Q: What does r²SCAN give for NiCu in P-6m2, hexagonal?
A: The resistivity times mean free path along worst axis is 10.5 ×10⁻¹⁶ Ω m².

Q: What does r²SCAN give for MgGa<sub>3</sub>Sn in Pmmn, orthorhombic?
A: The resistivity times mean free path along worst axis is 11.9 ×10⁻¹⁶ Ω m².

Task: estimate the r²SCAN result for YbFe<sub>6</sub>Ge<sub>6</sub> in P6/mmm, hexagonal.
Answer: resistivity times mean free path along worst axis 48.2 ×10⁻¹⁶ Ω m²

Task: estimate the r²SCAN result for NiRuPt<sub>2</sub> in Pmmm, orthorhombic.
Answer: resistivity times mean free path along worst axis 13.9 ×10⁻¹⁶ Ω m²

Q: What does r²SCAN give for CaScHf2N4 in Imma?
A: The resistivity times mean free path along worst axis is 19.5 ×10⁻¹⁶ Ω m².

Q: What does r²SCAN give for CaAgGe<sub>2</sub> in Pnma, orthorhombic?
A: The resistivity times mean free path along worst axis is 61.1 ×10⁻¹⁶ Ω m².

Q: What does r²SCAN give for ScMo<sub>13</sub>P<sub>9</sub> in P-6m2, hexagonal?
A: The resistivity times mean free path along worst axis is 35.7 ×10⁻¹⁶ Ω m².

Q: What does r²SCAN give for CaPdPtGa<sub>5</sub> in Imm2, orthorhombic?
A: The resistivity times mean free path along worst axis is 20.9 ×10⁻¹⁶ Ω m².

Q: What does r²SCAN give for CaPd<sub>5</sub> in P6/mmm, hexagonal?
A: The resistivity times mean free path along worst axis is 12.3 ×10⁻¹⁶ Ω m².

Task: estimate the r²SCAN result for Y3RhPd2 in Cmmm.
Answer: resistivity times mean free path along worst axis 12.2 ×10⁻¹⁶ Ω m²

Task: estimate the r2SCAN+rVV10 result for CuBi in Pmma, orthorhombic.
Answer: resistivity times mean free path along worst axis 75.0 ×10⁻¹⁶ Ω m²

Task: estimate the r²SCAN result for Mg3AuAl3Ge2 in P-62m.
Answer: resistivity times mean free path along worst axis 28.2 ×10⁻¹⁶ Ω m²

Task: estimate the r²SCAN result for Hf2TiS4 in C2/m.
Answer: resistivity times mean free path along worst axis 52.8 ×10⁻¹⁶ Ω m²

Q: What does r²SCAN give for Zr<sub>3</sub>Ir<sub>2</sub>CuAl<sub>3</sub> in P-62m, hexagonal?
A: The resistivity times mean free path along worst axis is 73.4 ×10⁻¹⁶ Ω m².

Task: estimate the r²SCAN result for NaLi<sub>4</sub>F<sub>6</sub> in Cmcm, orthorhombic.
Answer: resistivity times mean free path along worst axis 274 ×10⁻¹⁶ Ω m² and spin polarisation of current -100 %

Task: estimate the r²SCAN result for BaCa<sub>2</sub>Al<sub>2</sub>Ge<sub>2</sub> in Immm, orthorhombic.
Answer: resistivity times mean free path along worst axis 281 ×10⁻¹⁶ Ω m²